Simulation summary

When a substitutional nitrogen impurity at the carbon site (N_C) (site 2 of 5) in trigonal C₅Si₃TaTi (space group P3m1) (1 in 20) is calculated with r²SCAN+D3(BJ)+SOC, the density of states within about 0.4 eV of the Fermi level is 0.166 states/eV per atom.
We ran rev-vdW-DF2 on a neutral C interstitial in Sc2AuAl3 (space group R-3m) (24-atom cell) and found that its density of states within about 0.4 eV of the Fermi level is 0.594 states/eV per atom.